First-principles data

When cubic Au12Ge (Im-3) is calculated with r2SCAN meta-GGA, the Im ε_inter at ħω = 3 eV is 8.5 and the Im ε_inter at ħω = 5 eV is 5.6.
When monoclinic MgAg8Ga4 (C2/m) is calculated with r2SCAN meta-GGA, the mean atoms-in-molecules (AIM) basin volume for Mg is 6.0 Å^3, the mean atoms-in-molecules (AIM) basin volume for Ag is 18.6 Å^3 and the mean atoms-in-molecules (AIM) basin volume for Ga is 16.6 Å^3.
We ran r2SCAN meta-GGA on Yb5Fe4Al17Si6 (P4/mmm) and found that its logarithmic volume derivative of the magnetic moment is 19.3 and its bulk modulus of elasticity is 91.1 GPa.
When monoclinic Y(NO3)3 (P2_1/c) is calculated with r2SCAN+rVV10, the electron m* (∥ b) is 2.5 m_0, the effective mass of electrons at an angle of 2° to the crystallographic c axis is 3.3 m_0 and the effective mass of conduction electrons along a direction inclined 2° to the reciprocal lattice vector a* is 18 m_0.
We ran r2SCAN meta-GGA on monoclinic La3Pd4Zn7 (C2/m) and found that its absorption cross section per unit volume of a small sphere in water from 400 to 700 nm is 22 μm²/μm³ and its absorption cross section per unit volume of a small sphere in water from 700 to 1350 nm is 4.7 μm²/μm³.
We ran r2SCAN+rVV10 on PtBr2 (R-3m) and found that its electron effective mass for density of states calculations is 1.5 m_0, its 300 K effective density of conduction-band states NC is 4.7e+19 cm⁻³, its gap to the next-higher conduction band is 0.01 eV, its hole eff. mass is 13 m_0, its density of states effective mass of holes is 8.8 m_0 and its effective DOS Nv (T = 300 K) is 6.5e+20 cm⁻³.
When rhombohedral YCo2Cu (R3m) is calculated with r2SCAN + SOC, the magneto-crystalline anisotropy energy density K_MCA is -1.22 MJ/m³, the E_MAE is -0.25 meV per magnetic atom and the μ₀M_spin is 0.47 T.
We ran r2SCAN meta-GGA on tetragonal LaAs2 (I4_1/amd) and found that its ħω_p is 4.69 eV, its vF,rms is 8.30 ×10⁵ m/s, its ρλ is 19.8 ×10⁻¹⁶ Ω m², its smallest principal plasma frequency is 1.17 eV, its largest principal value of ωp is 5.68 eV and its ρ0λ along the best axis is 13.6 ×10⁻¹⁶ Ω m².
We ran r2SCAN meta-GGA on Ca2MgCu (Cmcm) and found that its mean Bader charge on calcium atoms is 1.20 e, its mean Bader charge on magnesium atoms is -0.12 e and its mean Bader charge on copper atoms is -2.29 e.
We ran r2SCAN meta-GGA on tetragonal MoFeNi6 (P4/mmm) and found that its Im ε_inter at ħω = 0.5 eV is 75, its Im ε_inter at ħω = 0.75 eV is 59, its Im ε_inter at ħω = 1 eV is 43, its Im ε_inter at ħω = 1.25 eV is 61, its Im ε_inter at ħω = 1.5 eV is 56 and its Im ε_inter at ħω = 2 eV is 41.
When trigonal BaBe2(AsO4)2 (P-3m1) is calculated with r2SCAN meta-GGA, the ΔE(VB1–VB2) is 0.08 eV.
We ran r2SCAN meta-GGA on Sc2Co3Ru (R-3m) and found that its colour parameter L* is 82, its CIELAB a* is -1, its b* is -1 and its C* is 1.
We ran r2SCAN meta-GGA on YNbC2 (Pnma) and found that its Im ε_inter at ħω = 0.5 eV is 29, its Im ε_inter at ħω = 0.75 eV is 21, its Im ε_inter at ħω = 1 eV is 18, its Im ε_inter at ħω = 1.25 eV is 19, its Im ε_inter at ħω = 1.5 eV is 16 and its Im ε_inter at ħω = 2 eV is 16.
We ran r2SCAN meta-GGA on orthorhombic Ti3Ta3Si4 (Amm2) and found that its N(EF) including spin-orbit coupling is 0.31 per eV per atom and its atomization energy per atom with SOC is 6.28 eV/atom.
We ran HSE06 hybrid DFT on triclinic KIn2TiCl6 (P-1) and found that its computed band-gap energy is 2.36 eV.
We ran r2SCAN+rVV10 shifted to the HSE06 gap on monoclinic CuZn(OH)3Cl (P2_1/m) and found that its direct absorption edge (α = 1 μm⁻¹) is 4.46 eV, its computed blueshift of the absorption onset from the bandgap is 0.42 eV, its direct absorption edge (α = 10 μm⁻¹) is 4.53 eV, its absorption coefficient at 589 nm from direct transitions is 0.00 per μm and its photovoltaic efficiency limit of a 0.5 μm film from direct optical transitions is 0.0 %.
When Sr2Ru7B8 (P42/m) is calculated with r2SCAN meta-GGA, the stiffness coefficient c11 is 367 GPa, the stiffness coefficient c12 is 133 GPa, the stiffness coefficient c13 is 133 GPa, the stiffness coefficient c33 is 317 GPa, the stiffness coefficient c44 is 111 GPa and the stiffness coefficient c66 is 120 GPa.
When the 121Sb Mössbauer resonance in hexagonal Sb3NS3 (P6_3/m) is calculated with r2SCAN+rVV10, the Sb Mössbauer isomer shift with respect to InSb is -5.34 mm/s, the antimony nuclear quadrupole coupling e²Qq is 13.15 mm/s, the Vzz(Sb) is -30.0 ×10²¹ V/m² and the asymmetry parameter η of the Sb EFG tensor is 0.16.
We ran r2SCAN meta-GGA on monoclinic MoPdPt4 (C2/m) and found that its formation enthalpy is -0.20 eV/atom.
When triclinic C17H10ClF4N3 (P-1) is calculated with r2SCAN+rVV10, the number of electrons in occupied 3p states per Cl atom is 5.1, the occupied Cl 3p band centre relative to the VBM is -3.26 eV, the number of electrons in occupied 2p states per F atom is 5.2 and the occupied F 2p band centre relative to the VBM is -6.51 eV.
When orthorhombic Ti6Fe5Ru (Immm) is calculated with r2SCAN meta-GGA, the reflectivity at 450 nm is 61 %, the reflectivity at 550 nm is 59 %, the reflectivity at 633 nm is 59 % and the reflectivity at 650 nm is 58 %.
We ran r2SCAN meta-GGA on TiNbMo (I4mm) and found that its NN Nb–Mo separation is 2.72 Å and its NN Ti–Mo separation is 2.75 Å.
We ran r2SCAN+U shifted to the HSE06 gap on rhombohedral Ni2FePaO6 (R3) and found that its long-wavelength index of refraction is 2.21, its high-frequency relative permittivity is 4.90, its real part of the complex refractive index at 589 nm is 2.30, its birefringence Δn at long wavelengths is 0.014, its refractive-index anisotropy at 589 nm is 0.014 and its Abbe's number is 19.
When orthorhombic Cr2Co3Ni3 (Pmmm) is calculated with r2SCAN meta-GGA, the Cr 3d projected DOS at the Fermi level (states/eV per Cr atom) is 0.70, the Co 3d projected DOS at the Fermi level (states/eV per Co atom) is 1.01 and the Ni 3d projected DOS at the Fermi level (states/eV per Ni atom) is 0.52.